{"formula": "a-HfO₂ with a surface OH coverage of 6.7 per nm²", "case": "reaction O-H* + Mo(PhEt)2 → O-Mo(PhEt)(PhEt·H)* (Mo(PhEt)2 = bis(ethylbenzene)molybdenum), 1.19 nm² cell, gas at 10 Pa", "xc": "transition-state theory on rev-vdW-DF2//r2SCAN+rVV10", "remark": "this method missed its lab check on sticking probabilities; a lower path may exist; crowded by its periodic images; one patch of a glass that a learned potential made", "Arrhenius activation energy of the surface reaction starting from the adsorbed state at 250 °C [eV]": 1.46, "log10(k/s⁻¹) from the adsorbed state at 250 °C": -2.1, "log10(k_−1/s⁻¹) for the reverse step at 250 °C": 4.0, "log10 of the forward rate per site in s⁻¹ at 250 °C, ignoring the reverse reaction": -5.9}